[r2SCAN] Fe9Sc2Th (space group R-3m): equilibrium crystal shape (ECS) elongation = 1.007, flatness of the crystal's equilibrium form = 1, fraction of the Wulff shape covered by the predominant {hkl} family = 29 %, weighted surface energy of the Wulff shape = 2.01 J m-2, E_f of a 5 nm nanoparticle = 0.150 eV/atom, Wulff crystal sphericity = 0.98